Calculated properties

When TiTa2Nb3N6 (space group #156) is calculated with DFT (PBEsol), the average DOS within approximately ±0.4 eV of the Fermi level is 0.305 states/eV per atom, the modulus of rigidity (Hill average) is 218.3 GPa, the polycrystalline Young's modulus (Hill) is 537.7 GPa, the elastic constant C11 is 602.6 GPa, the elastic constant C12 is 215.8 GPa and the elastic constant C13 is 139.3 GPa.